First-principles data

At the RPBE//r²SCAN+rVV10 level, the reaction O-GaMe2* + NH2 → O-GaMe(CH2)* + NH3 (hydrogen abstraction by a radical; following O-H* + GaMe3 → O-GaMe2* + CH4; the grafted Ga is bonded to one O and one OH of the surface) on low-cristobalite SiO2(101) carrying 4.9 single (Q³) SiOH groups per 100 Å² (simulation box cross-sectional area: 1.63 nm2) (remark: not checked against measurements; a lower path may exist; depends by tenths of an eV on whether the radical is hydrogen-bonded; depends on whether the radical takes a hydrogen bond) shows a forward barrier from the adsorbed state of 0.53 eV, a transition-state energy relative to the separated reactants of 0.28 eV, a ΔE‡_rev (adsorbed products → TS) of 0.97 eV and an overall energy barrier including desorption (largest rise from any state to a subsequent one) of 0.53 eV.